Calculated properties

Ca₂Ru₃O₈ (space group No. 160) was studied in r2SCAN, where its atomic volume equals 12.6 A^3/atom.
Within r²SCAN+rVV10, CsSc₂₅Hf₅Se₃₂S₁₆ (space group No. 10) is found to have a calculated band gap of 0.96 eV.